Calculated properties

Compound; Space group; experimental value; Functional; Result
Zr2Ta4Zn3C3; C2/c, No. 15; -; r²SCAN; "Ta–C nearest-neighbor distance 2.14 angstrom; Zr–C nearest-neighbor distance 2.33 angstrom; distance between nearest zinc atoms 2.74 angstrom"
La2NiPd; Amm2, No. 38; -; r²SCAN; D(EF) 0.74 per eV per atom
Cs2CuCdBr5; Cmc21, No. 36; -; r2SCAN+rVV10; "average Bader volume of Cs 37.3 Å^3; average Bader volume of Cu 16.4 Å^3; average Bader volume of Cd 17.5 Å^3; average Bader volume of Br 38.2 Å^3"
ZnNiFeO(PO4)2; Pnma, No. 62; -; r2SCAN+U; "zinc 3d occupation number per atom 10; occupied Zn 3d band center relative to the valence band maximum -5.03 eV; nickel 3d occupation number per atom 8.1; occupied Ni 3d band center relative to the valence band maximum -3.16 eV; iron 3d occupation number per atom 5.6; occupied Fe 3d band center relative to the valence band maximum -5.84 eV"
Rb3CdSn4; Pmmn, No. 59; -; r²SCAN; total DOS at the Fermi energy calculated with SOC 0.30 per eV per atom
HfZrMoPd; F-43m, No. 216; -; r²SCAN; "interband part of Im ε(ω) at a photon energy of 0.5 eV 84; interband part of Im ε(ω) at a photon energy of 0.75 eV 74; interband part of Im ε(ω) at a photon energy of 1 eV 65; interband part of Im ε(ω) at a photon energy of 1.25 eV 60; interband part of Im ε(ω) at a photon energy of 1.5 eV 36; interband part of Im ε(ω) at a photon energy of 2 eV 21"
NaBeB3O6; Pna21; -; r²SCAN; "average Bader volume of Na 9.7 Å^3; average Bader volume of Be 1.4 Å^3; average Bader volume of B 1.6 Å^3; average Bader volume of O 16.8 Å^3"
aluminum oxide chloride; Pmmn, No. 59; -; r2SCAN+rVV10; B0 54 GPa
K2Y2USe6; C2/m; -; r2SCAN+rVV10; "U–Se nearest-neighbor distance 2.84 angstrom; Y–Se nearest-neighbor distance 2.87 angstrom; K–Se nearest-neighbor distance 3.29 angstrom"
gadolinium trihydride; P-3c1, No. 165; -; r²SCAN; "bulk/shear modulus ratio 1.42; longitudinal wave velocity 4.78 km s⁻¹; transverse sound velocity 2.88 km s⁻¹; Debye-averaged speed of sound 3.18 km s⁻¹; Debye temperature 440 K; minimal lattice thermal conductivity (k_min) 1.3 W/m·K"
Ca2ZnAl; P4/mmm, No. 123; -; r²SCAN; "Vzz at the Ca nucleus -1.05 ×10²¹ V/m²; EFG asymmetry parameter η at the Ca site 0.49; size of the Ca NMR quadrupolar coupling CQ 1.03 MHz; highest pure quadrupole resonance frequency of calcium 0.215 MHz; Vzz at the Zn nucleus -0.95 ×10²¹ V/m²; EFG asymmetry parameter η at the Zn site 0.00"
Ni15AlSi4; P4/mmm, No. 123; -; r²SCAN; net magnetic moment μ 0.09 μB per atom
SrTi2O5; C2, No. 5; -; GW (G0W0@r2SCAN); "computed minimum vertical gap between the valence and conduction bands 4.63 eV; Z_VBM 0.74; QP renormalization factor Z_CBM 0.76; computed energy gap including spin-orbit interaction 3.97 eV; computed min. direct gap (incl. SOC) 4.63 eV"
As2SeS2; R-3m, No. 166; -; r2SCAN+rVV10; "average net Bader charge per As atom 0.80 e; average net Bader charge per Se atom -0.52 e; average net Bader charge per S atom -0.54 e"
ThCr2Si2-type KNi2Se2; -; -; r²SCAN; D(EF) 0.55 per eV per atom
MgTa2Pd9; P4/mmm, No. 123; -; r²SCAN; absorptive part ε2 of the interband dielectric function averaged from 800 to 2500 nm 26
ZrMo2; P63/mmc, No. 194; -; r²SCAN; "R(450 nm) 59 %; R(550 nm) 61 %; R(633 nm) 64 %; R(650 nm) 65 %"
C13H14O3S; P-1, No. 2; -; r2SCAN+rVV10; "average net Bader charge per C atom 0.18 e; average net Bader charge per H atom 0.09 e; average net Bader charge per O atom -1.21 e; average net Bader charge per S atom 0.08 e"
monoclinic magnesium nickel hydride; -; band gap = 1.68 eV (low-temperature monoclinic, powder, resistivity and reflection); HSE06; "computed minimum vertical gap between the valence and conduction bands 2.62 eV; computed energy gap including spin-orbit interaction 2.48 eV"
Cs2SeCl4; I4/mmm, No. 139; -; r2SCAN+rVV10; mean atomic volume 36.3 Å³ per atom
VPd6In; P4/mmm, No. 123; -; r²SCAN; "indium 5p occupation number per atom 1.9; occupied In 5p band centre relative to EF -3.78 eV"
La3Ge4Si2; C2/m, No. 12; -; r²SCAN; "lanthanum 5d density of states at the Fermi energy per eV per lanthanum atom 0.50; lanthanum 4f density of states at the Fermi energy per eV per lanthanum atom 0.19; germanium 4s density of states at the Fermi energy per eV per germanium atom 0.14; germanium 4p density of states at the Fermi energy per eV per germanium atom 0.37; silicon 3p density of states at the Fermi energy per eV per silicon atom 0.36"
ZrVO4; I41md, No. 109; -; r2SCAN+U; effective mass of electrons 1.70 m_e
CrHBr4; C2/c, No. 15; -; r2SCAN+U+rVV10; "chromium 3d occupation number per atom 4.5; occupied Cr 3d band center relative to the valence band maximum -2.25 eV; hydrogen 1s occupation number per atom 0.6; occupied H 1s band center relative to the valence band maximum -5.30 eV; bromine 4p occupation number per atom 5.3; occupied Br 4p band center relative to the valence band maximum -1.91 eV"